Computed values

According to r2SCAN meta-GGA, a Zn atom (bonded to 4 O; 3.91 Å from the defect) at interstitial H (charge +1; as a hydroxyl; nearest metals Ga at 2.6 Å, In at 2.7 Å, In at 2.8 Å, In at 2.9 Å and Zn at 3.3 Å) in amorphous oxide with a metal composition of In:Ga:Zn = 5:1:6 (remark: such values missed their lab check; a learned potential made the glass) has a ⁶⁷Zn quadrupole coupling C_Q (eQV_zz/h) of 19.2 MHz and an electric-field-gradient (EFG) asymmetry η of 0.15.

According to ωB97M-V/SMD//B3LYP-D4, the first transition state in the aqueous cleavage of the Sn-O bond of Sn(CH3)(OH)2-OSn(OH)2CH3 (a cluster model of a tin-oxo resist) by HO2⁻ (keeping its O-O bond) (3 further explicit waters, etchant at 1 mol/L, a path on which the metal first binds the new group; at this point: Sn-O forms and 2 H transfers) has a Wiberg bond order between the central Sn and the leaving O of 0.41, an intrinsic atomic orbital (IAO) charge on the Sn center of 1.81 e, an IAO charge on the leaving O of -0.88 e and a Wiberg index of the developing Sn···O bond of 0.24.